When V_O in a-Sn-Zn-O (Sn:Zn = 1:2) (site-averaged, Fermi level at the conduction band minimum (n-type limit), ½O<sub>2</sub> reference) is calculated with hybrid DFT (HSE06) (remark: a learned potential made the glass; not checked against measurements), the formation energy at charge +2 is 3.20 eV.
We ran RPBE//rev-vdW-DF2 on HCO adsorbed on PF<sub>3</sub>-precovered Ir(111) with 2.9 PF<sub>3</sub> per nm² (periodic surface cell of 1.03 square nanometres) (remark: the same calculation in rev-vdW-DF2 missed its lab check on clean surfaces) and found that its energy of formation from CH<sub>4</sub>(g), H<sub>2</sub>O(g) and H<sub>2</sub>(g) is 1.86 eV and its adsorption energy difference from the bare surface (positive if weaker) is 0.08 eV.